{"formula": "Mg3ZnTe4", "sg": "P-43m, cubic", "case": "(110) slab, atoms: as cut, against: water", "xc": "band alignment in G0W0 (on r2SCAN's bands)", "remark": "from the mean of two faces 0.4 eV apart", "EA (G0W0) [eV]": 2.77, "G0W0 driving force for photocatalytic hydrogen evolution at pH 7 [eV]": 1.26, "depth of the G₀W₀ valence band maximum below the water oxidation level at pH 7 [eV]": 1.00, "G0W0 limiting driving force for water splitting at pH 7 [eV]": 1.00}